We ran HSE06 on PbSb2O6-type O6Sb2Sr(11-20) (film 8.0 angstroms in thickness) and found that its electron affinity is 4.9 eV.

In experiments on the (110) surface of InSb (F-43m), the electron affinity is 4.59 eV (single crystal, (110) face, photoelectric threshold minus gap). We ran PBEsol on InSb-I(110) (film 7.0 angstroms in thickness) and found that its electron affinity is 4.3 eV.

When AlAs2Ga2Sb(11-20) in P3m1, trigonal (film 6.2 angstroms in thickness) is calculated with LDA, the electron affinity is 5.0 eV.

When a 2D form of As2Se3 in C2/m, monoclinic (number of layers: 1) is calculated with HSE06, the electron affinity is 4.3 eV.